Computed values

crystal; space group; case; method; mean nearest-neighbour (NN) spacing [Å]; vertical distance between the top and bottom atoms [Å]; lattice constant a [Å]
ScSbSeTe2; R3m; isolated sheet, 1 monolayer; PBE+D3(BJ); 2.883; 6.892; 4.071